First-principles data

DFT-LDA gives the (010) surface plane of Ti$_2$NiAs in P2$_1$/m, no. 11 (5.4 Å film) (remark: doubtful: it includes the strain energy of another functional's geometry) a γ$_{surf}$ of 2.30 J/m^2.
DFT (PBEsol) gives the (100) surface of ThCr2Si2-type TbFe2Ge2 in I4/mmm (7.9 Å film) a γ$_{surf}$ of 1.88 J/m^2.
PET-MAD-S 1.6 (machine-learned potential) gives the (010) surface plane of TiMo$_3$ in P2$_1$/m, no. 11 (4.4 Å film) a γ$_{surf}$ of 2.76 J/m^2.
PET-OMat-S (machine-learned potential) predicts that the (10$\bar{1}$1) surface plane of Co$_2$Sb$_3$ in R$\bar{3}$c, no. 167 (10.5 Å film) has a γ$_{surf}$ of 1.00 J/m^2.
PET-OMAD-S (machine-learned potential) predicts that the (100) surface plane of Hf$_4$ZrC$_2$N$_3$ in C2/m, no. 12 (4.7 Å film) has a γ$_{surf}$ of 3.15 J/m^2.
DFT (PBEsol) gives the (100) surface plane of AgCu$_2$Al in Pmmn, no. 59 (6.4 Å film) a γ$_{surf}$ of 1.38 J/m^2.
MACE-MPA-0 (machine-learned potential) predicts that the (11$\bar{2}$0) surface plane of Ca$_2$LaZn$_2$Ga$_2$ in R$\bar{3}$m, no. 166 (8.8 Å film) has a γ$_{surf}$ of 0.83 J/m^2.
r2SCAN+rVV10 gives the (010) surface plane of Ti$_6$MoCo$_5$ in Cmmm, no. 65 (6.3 Å film) a γ$_{surf}$ of 2.44 J/m^2.
HSE06 hybrid DFT predicts that the (110) surface of InNiGe in F-43m (8.4 Å film) (remark: doubtful: it includes the strain energy of another functional's geometry) has a γ$_{surf}$ of 1.04 J/m^2.
r2SCAN meta-GGA gives the (010) surface of Ca2FeMoO6 in P21/c (5.5 Å film) (remark: doubtful: it includes the strain energy of another functional's geometry) a γ$_{surf}$ of 1.13 J/m^2.
DFT (PBEsol) gives the (100) surface plane of Cu$_2$AlTeSe$_2$ in Cmc2$_1$, no. 36 (5.9 Å film) a γ$_{surf}$ of 0.36 J/m^2.
r2SCAN meta-GGA predicts that the (100) surface plane of LaRuNAs in P4/nmm, no. 129 (6.1 Å film) has a γ$_{surf}$ of 1.47 J/m^2.
DFT (PBEsol) predicts that the (111) surface plane of Rb$_2$MnI$_6$ in Fm$\bar{3}$m, no. 225 (12.8 Å film) has a γ$_{surf}$ of 0.07 J/m^2.
r2SCAN meta-GGA gives the (100) surface plane of WPd$_2$ in Immm, no. 71 (4.1 Å film) a γ$_{surf}$ of 2.46 J/m^2.
HSE06 hybrid DFT predicts that the (001) surface of PtS2 in Fd-3m (12.5 Å film) (remark: doubtful: it includes the strain energy of another functional's geometry) has a γ$_{surf}$ of 0.92 J/m^2.
DFT (PBEsol) gives the (100) surface of GaAl4AsSb4 in Imm2 (6.4 Å film) a γ$_{surf}$ of 0.66 J/m^2.